Calculated properties

With r²SCAN+rVV10, we obtain for K3Ce3InS8 in R-3m a volume per atom of 28.3 A^3/atom. With r²SCAN+rVV10, we obtain for C12H8Br2CuN4Se2 in P-1 a volume per atom of 12.5 A^3/atom.